Calculations on gaseous Ru(SiH2CH3)Cp(CO)2 with ωB97X-D3(BJ) yield a μ of 3.21 D.
With PBE0-D3(BJ), we obtain for gaseous SiI2 a μ of 0.63 D, a highest occupied molecular orbital (HOMO) energy of -7.15 eV, a theoretical E_gap (HOMO-LUMO) of 3.88 eV, a ZPVE of 4.7 kJ/mol, a standard entropy S° at 298 K of 320 J/(mol K) and a wavenumber of the strongest IR-active mode in the harmonic approximation of 347 1/cm.
Calculations on gaseous IrH(Me-amd)(NH2)(CO)2 (Me-amd: N,N'-dimethylacetamidinate) with ωB97X-D3(BJ) yield a μ of 2.43 D.
Calculations on gaseous Al(C2H5)2Br with ωB97X-D3(BJ) yield a μ of 2.27 D.
Calculations on gaseous Si(tBu)F3 with PBE0-D3(BJ) yield a μ of 2.61 D, a highest occupied molecular orbital (HOMO) energy of -8.75 eV, a theoretical E_gap (HOMO-LUMO) of 8.47 eV, a ZPVE of 344.5 kJ/mol, a standard entropy S° at 298 K of 393 J/(mol K) and a wavenumber of the strongest IR-active mode in the harmonic approximation of 958 1/cm.
Calculations on gaseous Cu2(C6H8)(hfac)2 (C6H8 has SMILES C=CC#CCC) (from the crystal with space group Aea2, 4 formula units per primitive cell, an ordered model of a disordered crystal) with rev-vdW-DF2 yield a μ of 6.09 D, an average Cu-O bond distance of 1.935 Å and an average Cu-C bond distance of 1.968 Å.
With PBE0-D3(BJ), we obtain for gaseous Zn(acac)2(NH2Me) (acac: acetylacetonato) a μ of 2.46 D, a highest occupied molecular orbital (HOMO) energy of -6.17 eV, a theoretical E_gap (HOMO-LUMO) of 5.42 eV, a ZPVE of 767.4 kJ/mol, a standard entropy S° at 298 K of 660 J/(mol K) and a wavenumber of the strongest IR-active mode in the harmonic approximation of 1658 1/cm.
With ωB97M-V without VV10//ωB97X-D3(BJ), we obtain for gaseous SeH(vinyl) (name: hydrido(vinyl)selenium) a dipole moment μ of 0.70 D.
Calculations on an isolated pair of neutral Mo and Tc atoms (lowest electronic state found, positive if the Tc end is positive) with scalar-relativistic r2SCAN yield a dipole at 1.3 Å internuclear separation of -0.36 D, a dipole at 1.4 Å internuclear separation of -0.37 D, a dipole at 1.5 Å internuclear separation of -0.41 D, a dipole at 1.6 Å internuclear separation of -0.27 D, a dipole at 1.8 Å internuclear separation of -0.31 D and a dipole at 2 Å internuclear separation of -0.44 D.
With ωB97M-V without VV10//ωB97X-D3(BJ), we obtain for gaseous AsHF2 (name: difluoroarsine) a dipole moment μ of 2.51 D.
With ωB97X-D3(BJ), we obtain for gaseous Zn(SiH3)(CH3) a μ of 0.99 D.
With ωB97M-V without VV10//ωB97X-D3(BJ), we obtain for gaseous HfCp2(NH2)2 (name: diamidobis(cyclopentadienyl)hafnium) a dipole moment μ of 0.46 D.
With ωB97M-V without VV10//ωB97X-D3(BJ), we obtain for gaseous RhOF (name: fluorooxorhodium) a dipole moment μ of 1.21 D.
Calculations on gaseous NbOI3 with PBE0-D3(BJ) yield a μ of 1.32 D, a highest occupied molecular orbital (HOMO) energy of -8.02 eV, a theoretical E_gap (HOMO-LUMO) of 4.47 eV, a ZPVE of 14.1 kJ/mol, a standard entropy S° at 298 K of 403 J/(mol K) and a wavenumber of the strongest IR-active mode in the harmonic approximation of 1048 1/cm.
With scalar-relativistic r2SCAN, we obtain for an isolated pair of neutral Rb and Cd atoms (lowest electronic state found, positive if the Cd end is positive) a dipole at 1.3 Å internuclear separation of -6.21 D, a dipole at 1.4 Å internuclear separation of -6.60 D, a dipole at 1.5 Å internuclear separation of -6.89 D, a dipole at 1.6 Å internuclear separation of -7.11 D, a dipole at 1.8 Å internuclear separation of -7.36 D and a dipole at 2 Å internuclear separation of -7.48 D.
Calculations on gaseous CH3CH2SiH2SiH3 with ωB97X-D3(BJ) yield a μ of 1.01 D.
With PBE0-D3(BJ), we obtain for gaseous W(O)HBr3 a μ of 0.91 D, a highest occupied molecular orbital (HOMO) energy of -8.15 eV, a theoretical E_gap (HOMO-LUMO) of 3.80 eV, a ZPVE of 37.1 kJ/mol, a standard entropy S° at 298 K of 400 J/(mol K) and a wavenumber of the strongest IR-active mode in the harmonic approximation of 276 1/cm.
With PBE0-D3(BJ), we obtain for gaseous Zr(iBu)Cl3 a μ of 2.98 D, a highest occupied molecular orbital (HOMO) energy of -7.76 eV, a theoretical E_gap (HOMO-LUMO) of 5.58 eV, a ZPVE of 324.7 kJ/mol, a standard entropy S° at 298 K of 465 J/(mol K) and a wavenumber of the strongest IR-active mode in the harmonic approximation of 405 1/cm.
Calculations on gaseous WF5(SMe) (name: pentafluoro(methanethiolato)tungsten) with ωB97M-V without VV10//ωB97X-D3(BJ) yield a dipole moment μ of 3.48 D.
Calculations on an isolated Te⁰–Lu⁰ atom pair (lowest-energy state found, μ > 0 for Lu(δ+) polarity) with scalar-relativistic r2SCAN yield a dipole at 1.5 Å internuclear separation of 0.11 D, a dipole at 1.6 Å internuclear separation of 1.08 D, a dipole at 1.8 Å internuclear separation of 2.94 D, a dipole at 2 Å internuclear separation of 4.23 D, a dipole at 2.2 Å internuclear separation of 5.04 D and a dipole at 2.4 Å internuclear separation of 5.75 D.
Calculations on gaseous Ir(acac)3 (acac: acetylacetonato) with PBE0-D3(BJ) yield a μ of 0.01 D, a highest occupied molecular orbital (HOMO) energy of -5.66 eV, a theoretical E_gap (HOMO-LUMO) of 4.68 eV, a ZPVE of 898.5 kJ/mol, a standard entropy S° at 298 K of 684 J/(mol K) and a wavenumber of the strongest IR-active mode in the harmonic approximation of 1634 1/cm.
Calculations on gaseous ZnC10H23NO, the monomer of Zn2(C8H18NO)2(Et)2 (C8H18NO has SMILES CC(CN(C)C)C(C)(C)[O-]) (from the crystal with space group P21/c, 2 formula units per primitive cell) with rev-vdW-DF2 yield a μ of 3.58 D and a lowest harmonic vibrational frequency of 31 1/cm.
With PBE0-D3(BJ), we obtain for gaseous Mn(MeCp)2 (remark: a ground state's spin is unsure) a μ of 0.94 D, a highest occupied molecular orbital (HOMO) energy of -5.18 eV, a theoretical E_gap (HOMO-LUMO) of 4.11 eV, a ZPVE of 589.9 kJ/mol, a standard entropy S° at 298 K of 447 J/(mol K) and a wavenumber of the strongest IR-active mode in the harmonic approximation of 3046 1/cm.
Calculations on an isolated B⁰–La⁰ atom pair (lowest-energy state found, μ > 0 for La(δ+) polarity) with scalar-relativistic r2SCAN yield a dipole at 0.45 Å internuclear separation of 4.47 D, a dipole at 0.5 Å internuclear separation of 3.01 D, a dipole at 0.6 Å internuclear separation of 1.16 D, a dipole at 0.7 Å internuclear separation of -0.26 D, a dipole at 0.8 Å internuclear separation of 1.51 D and a dipole at 0.9 Å internuclear separation of 3.24 D.
Calculations on an isolated Ne⁰–Re⁰ atom pair (lowest-energy state found, μ > 0 for Re(δ+) polarity) with scalar-relativistic r2SCAN yield a dipole at 0.6 Å internuclear separation of -0.27 D, a dipole at 0.7 Å internuclear separation of -1.86 D, a dipole at 0.8 Å internuclear separation of -1.93 D, a dipole at 0.9 Å internuclear separation of -2.27 D, a dipole at 1 Å internuclear separation of -3.46 D and a dipole at 1.1 Å internuclear separation of -3.46 D.
With ωB97M-V without VV10//ωB97X-D3(BJ), we obtain for gaseous Ti(MeCp)Br3 (name: tribromo(methylcyclopentadienyl)titanium) a dipole moment μ of 4.94 D.
With scalar-relativistic r2SCAN, we obtain for an isolated pair of neutral Be and Cd atoms (lowest electronic state found, positive if the Cd end is positive) a dipole at 0.9 Å internuclear separation of 0.10 D, a dipole at 1 Å internuclear separation of 0.29 D, a dipole at 1.1 Å internuclear separation of 0.45 D, a dipole at 1.2 Å internuclear separation of 0.58 D, a dipole at 1.3 Å internuclear separation of 0.70 D and a dipole at 1.4 Å internuclear separation of 0.79 D.
Calculations on gaseous CaCl2 with PBE0-D3(BJ) yield a μ of 0.00 D, a highest occupied molecular orbital (HOMO) energy of -8.35 eV, a theoretical E_gap (HOMO-LUMO) of 6.22 eV, a ZPVE of 4.4 kJ/mol, a standard entropy S° at 298 K of 289 J/(mol K) and a wavenumber of the strongest IR-active mode in the harmonic approximation of 423 1/cm.
Calculations on gaseous Zr(CH2SiH2CH2SiH2N(CH3)2)(N(CH3)2)3 with ωB97X-D3(BJ) yield a μ of 3.00 D.
Calculations on gaseous GeH2(OH) (name: dihydrido(hydroxo)germanium) with ωB97M-V without VV10//ωB97X-D3(BJ) yield a dipole moment μ of 1.44 D.
With PBE0-D3(BJ), we obtain for gaseous [ZnMe(OAc)]2 a μ of 2.29 D, a highest occupied molecular orbital (HOMO) energy of -7.52 eV, a theoretical E_gap (HOMO-LUMO) of 6.95 eV, a ZPVE of 458.4 kJ/mol, a standard entropy S° at 298 K of 612 J/(mol K) and a wavenumber of the strongest IR-active mode in the harmonic approximation of 1680 1/cm.
With scalar-relativistic r2SCAN, we obtain for an isolated Sc⁰–Ru⁰ atom pair (lowest-energy state found, μ > 0 for Ru(δ+) polarity) a dipole at 0.6 Å internuclear separation of -2.57 D, a dipole at 0.7 Å internuclear separation of -1.56 D, a dipole at 0.8 Å internuclear separation of -0.83 D, a dipole at 0.9 Å internuclear separation of -1.13 D, a dipole at 1 Å internuclear separation of -2.04 D and a dipole at 1.1 Å internuclear separation of -2.99 D.